Simulation summary

Ca2Hf2S3O3 (space group Fmm2) was studied in GAM, where its m_e* equals 0.50 m_e.
Within MGGAC, hexagonal zinc indium sulfide (space group P-3m1) is found to have a m_e* of 0.31 m_e.
Within r²SCAN, B2 strontium sulfide (3 GPa) is found to have a m_e* of 0.36 m_e.
Hf2ZrSiO8 (space group P-42m) (in the unit cell of Hf2ZrTiO8) was studied in GGA-PBEsol, where its m_e* equals 1.96 m_e.
Within GAM, Ba4GeBr10 (space group I4/m) is found to have a m_e* of 1.71 m_e.
Sc2VPO8 (space group I-4m2) (1.5 GPa) was studied in LAK, where its m_e* equals 1.70 m_e.
Within GLLB-SC, Hf2SnS2Se4 (space group P3m1) (at 2 GPa) is found to have a m_e* of 0.45 m_e.
ThSnSe3 (space group P21/m) was studied in r²SCAN, where its m_e* equals 1.01 m_e.
Within GGA-PBEsol, alpha-cristobalite silica is found to have a m_e* of 0.54 m_e. Measurements on SiO2 (amorphous) find an electron mass of 0.5 m_e (film, tunnelling effective mass, thermally grown thin oxide, Fowler-Nordheim tunnelling).
Within rVV10, CTe14 (space group R-3m) is found to have a m_e* of 0.17 m_e.
Within GGA-PBEsol, LaSc3O6 (space group Imm2) ((010)-plane biaxial strain: -1%) is found to have a m_e* of 1.63 m_e.
Within vdW-DF-C09, Li7TaO6 (space group R3) (remark: doubtful) is found to have a m_e* of 2.40 m_e.